harmonic transition-state theory on RPBE//rev-vdW-DF2 gives the reaction Si2Cl6* → SiCl2SiCl3* + Cl* on Si-terminated C54-TiSi2(111) precovered with 3.7 N(CH3)2 per nm² (1.36 nm² cell) (remark: the barrier may be too low, as DFT didn't follow the whole path; may be too fast, as any rise to the separated fragments isn't counted; the reactant is unbound in this method, so this means little) a log10 of the forward rate constant in s⁻¹ (200 °C) of 2.7, a log10 of the forward rate constant in s⁻¹ (300 °C) of 4.6 and a log10 of the forward rate constant in s⁻¹ (400 °C) of 5.9.

ωB97M-V/SMD//B3LYP-D4 gives the second intermediate in the aqueous cleavage of the Si-O bond of SiF3-OSi(OH)3 (a cluster model of SiO2) by acid hydrolysis with H3O⁺ (6 further explicit waters, etchant at 1 mol/L, associative path; at this point: adduct) a Si-O Wiberg bond order (bond to the leaving group) of 0.42, an intrinsic atomic orbital charge on the central Si of 2.04 e and an intrinsic atomic orbital charge on the leaving O of -0.87 e.

rev-vdW-DF2 predicts that the transition state of N penetration into the stepped Ru(10$\bar{1}$5) surface (9.9 atoms of N per nm² adsorbed (10 per cell), weakest-bound atom between its most favourable site at most 2.15 Å below the surface and its most favourable site 2.15–4.3 Å below, the others remaining on the surface) has a vibrational frequency of N in the fixed host (lower of two modes across the path) of 694 cm⁻¹ and a vibrational frequency of N in the fixed host (higher of two modes across the path) of 740 cm⁻¹.

r2SCAN on r2SCAN+rVV10 geometries gives a slab model of the monoclinic ZrO$_{2}$ ($\bar{1}$11) surface (P21/c, free-standing, 6 cation layers) (with 2 H2O taken up on each face, doped with 2 N for O and 1 O vacancy per 44 Å² cell, dopants in the outermost cation layer) (remark: not checked against measurements) a solution energy (taking up NH3 and giving off H2O) of 1.149 eV per N.

r2SCAN meta-GGA gives Sc on Hf's site next to a vacancy of O in monoclinic HfO2 in P21/c (on the O site with 4 Hf neighbours at a mean 2.20 Å, net spin 1 μB at charge 0 and 0 μB at charge -1, in a metastable form at charge 0) (remark: this method missed its lab check) a transition level above valence band (0/-1) of 3.25 eV and a transition level below conduction band (0/-1) of 1.33 eV.

harmonic transition-state theory on rev-vdW-DF2 predicts that the reaction H2O* → OH* + H* on Ir(111) precovered with 1.9 hfac per nm² (1.61 nm² cell, hfac: hexafluoroacetylacetonate) (remark: this method missed its lab check on clean surfaces' barriers; the layer rearranges into a higher form than its reference, and a lower one may exist; any barrier to entering the layer is left out) has a log10 of the reaction probability per collision from the gas (300 °C, if the layer doesn't block it) of -4.3.

ωB97M-V/SMD//B3LYP-D4 predicts that the aqueous cleavage of the Si-Si bond of SiH3-SiH3 (a cluster model of silicon) by HF2⁻ (4 further explicit waters, etchant at 1 mol/L, associative path) (remark: this method missed its lab check) has a Gibbs energy barrier at 25 °C (largest rise from the reactants or any minimum reached first) of 97.0 kJ/mol, a log10 of the Eyring rate per bond in s⁻¹ (25 °C, 1 mol/L of etchant) of -4.2 and a log10 of the second-order Eyring rate constant per bond in L mol⁻¹ s⁻¹ (25 °C, dilute limit) of -4.2.

HSE06 hybrid DFT gives indium-site zinc neighboring indium-site gallium in cubic indium sesquioxide (q = 0, S = 1/2, 6-fold and 6-fold coordinated In sites with mean O–In distances of 2.18 and 2.19 Å, approximate C1 symmetry) (remark: a lower, rearranged state exists) a net spin on all the Ga atoms of -0.01 electrons, a net spin on all the In atoms of -0.02 electrons, a net spin on all the O atoms of 1.02 electrons and a net spin on all the Zn atoms of 0.00 electrons.

HISS predicts that an oxygen vacancy defect neighboring aluminum-site yttrium in alpha-aluminium oxide in #167 (net spin moment: 1 μB for charge -1, 0 μB for charge -2) (remark: the spin is unsure; a lower electronic state was found; such values missed their lab check) has a vertical photoionization energy (electron release from charge -2) of 2.12 eV and a vertical emission energy if radiative (hole capture at charge -2) of 7.33 eV.

r2SCAN meta-GGA predicts that a free-standing 0.59 nm diameter [100] nanowire of Nb$_{3}$Al (triniobium aluminide) in #223 (8 atoms/cell, cell formula Al$_{2}$Nb$_{6}$, 300 K, I ∥ wire axis) (remark: not checked against measurements; magnetic here, unlike the bulk, perhaps spuriously; functionals differ widely on its moments; another spin state competes) has a ballistic conductance (Fermi level shifted by -0.2 eV) of 2.70 G₀, a ballistic conductance (Fermi level shifted by -0.1 eV) of 3.25 G₀, a ballistic conductance (Fermi level shifted by +0.1 eV) of 2.56 G₀ and a ballistic conductance (Fermi level shifted by +0.2 eV) of 4.10 G₀.

r2SCAN-D4//ωB97X-D3(BJ) predicts that the oxidative addition MoCl$_{4}$(g) + Cl$_{2}$(g) → MoCl$_{6}$(g) (remark: the same calculation in ωB97M-V missed its lab check on activation energies) has an activation enthalpy at 298 K (from separated reactants, triplet path) of 29.7 kJ/mol.

HISS gives a substitutional carbon defect (C_O) near the interface of bixbyite In$_{2}$O$_{3}$(001) capped with amorphous Al$_{2}$O$_{3}$ (in the bixbyite In$_{2}$O$_{3}$ region, d = 6.2 Å from interface 1) (remark: one site in one model; shallow levels aren't counted; includes a wider rearrangement of the stack; its depth differs with its charge) a stable charge with the Fermi level at the VBM of bixbyite In2O3 of 6 e and a stable charge with the Fermi level at the CBM of bixbyite In2O3 of 2 e.

optB88-vdW//rev-vdW-DF2 gives atomic H adsorbed on Si-terminated MnP-type RhSi(011) (axes b < a < c) precovered with 15.2 Si per nm² (in-plane cell area 1.58 nm²) (remark: the same calculation in rev-vdW-DF2 missed its lab check on clean surfaces) a formation energy (against H2(g)) of -0.45 eV and a change in adsorption energy from the clean surface (positive if weaker) of -0.14 eV.

HSE06 hybrid DFT gives nitrogen-site sulfur neighboring gallium-site cadmium in wurtzite gallium(III) nitride (charge +1, spin 1/2, about C1 symmetry, nucleus: N with 3 Ga at 1.94 to 1.95 Å and 1 Cd at 2.21 Å, with the most spin) a net p spin on the atom (in its PAW sphere) of 0.338 electrons.

RPBE gives substitutional Cu on the Sc site at the Al$_{3}$Sc(111)/Ti(0001) coincidence interface (one solute per 0.87 nm² of interface, lattice-matched at 1:4 surface cells with a 0° twist, mismatch strain of -1.6% and -1.6% taken up by Ti) (remark: the same calculation in r2SCAN missed its lab check; an idealized interface, with no sites tried inside the Ti; the conductor would break within itself first) a Rice-Wang change in the work of separation per solute atom (negative if embrittling) (solute on the Ti fracture surface) of 1.19 eV.

PBEsol ΔSCF on HSE06 geometries gives an O atom (bonded to 1 Si at 1.63 Å and 1 Hf at 2.07 Å with an angle of 137°; 3.6 Å from the defect's centre; 0.9 Å into the amorphous HfO2 from the interface) at a Si dangling bond (backed by three Si) with added Cl (charge 0; at the interface) in a stack of HfO$_{2}$/Si(001) interface (remark: atoms' shifts narrowly missed their lab check; one small model of the interface) a core-level O 1s binding-energy shift (relative to the same atom without the defect) of -0.37 eV, an initial-state part of the O 1s shift (relative to the same atom without the defect) of -0.40 eV and a final-state (screening) part of the O 1s shift (relative to the same atom without the defect) of 0.03 eV.